Simulation summary

A-site-ordered perovskite SmCu3Fe4O12 by r2SCAN → antiferromagnetic ordering temperature in the absence of 4f moments 593 K, molecular-field ordering temperature without the contribution of the 4f moments 820 K, Weiss temperature neglecting the 4f magnetic moments -855 K, bandwidth of spin-wave excitations 97 meV, maximum magnon propagation speed 30 km/s
monoclinic TmRuF7 (No. 11) by r2SCAN → antiferromagnetic ordering temperature in the absence of 4f moments 8.4 K, molecular-field ordering temperature without the contribution of the 4f moments 12 K, Weiss temperature neglecting the 4f magnetic moments -12 K, bandwidth of spin-wave excitations 3.2 meV, maximum magnon propagation speed 1.6 km/s, lowest magnon velocity 1.2 km/s
tetragonal Ba2NdCu2NbO8 (No. 123) by r2SCAN → antiferromagnetic ordering temperature in the absence of 4f moments 208 K, molecular-field ordering temperature without the contribution of the 4f moments 358 K, Weiss temperature neglecting the 4f magnetic moments -299 K, bandwidth of spin-wave excitations 398 meV, maximum magnon propagation speed 130 km/s, lowest magnon velocity 13 km/s
Sr2DyCu2GaO7 (Ima2) by r2SCAN → antiferromagnetic ordering temperature in the absence of 4f moments 223 K, molecular-field ordering temperature without the contribution of the 4f moments 381 K, Weiss temperature neglecting the 4f magnetic moments -325 K, bandwidth of spin-wave excitations 440 meV, maximum magnon propagation speed 140 km/s
tetragonal BaNdMn2O5 (No. 123) by r2SCAN → antiferromagnetic ordering temperature in the absence of 4f moments 496 K, molecular-field ordering temperature without the contribution of the 4f moments 696 K, Weiss temperature neglecting the 4f magnetic moments -77 K, bandwidth of spin-wave excitations 118 meV, maximum magnon propagation speed 29 km/s, lowest magnon velocity 19 km/s
orthorhombic Ho2Cu2O5 (No. 33) by r2SCAN+U → antiferromagnetic ordering temperature in the absence of 4f moments 23 K, molecular-field ordering temperature without the contribution of the 4f moments 60 K, Weiss temperature neglecting the 4f magnetic moments 56 K, bandwidth of spin-wave excitations 59 meV, maximum magnon propagation speed 2.2 km/s, lowest magnon velocity 0.70 km/s
infinite-layer NdNiO2 by r2SCAN → antiferromagnetic ordering temperature in the absence of 4f moments 312 K, molecular-field ordering temperature without the contribution of the 4f moments 422 K, Weiss temperature neglecting the 4f magnetic moments -248 K, bandwidth of spin-wave excitations 263 meV, maximum magnon propagation speed 77 km/s
Tl-1212 TlBa2PrCu2O7 by r2SCAN → antiferromagnetic ordering temperature in the absence of 4f moments 185 K, molecular-field ordering temperature without the contribution of the 4f moments 337 K, Weiss temperature neglecting the 4f magnetic moments -321 K, bandwidth of spin-wave excitations 439 meV, maximum magnon propagation speed 130 km/s, lowest magnon velocity 9.7 km/s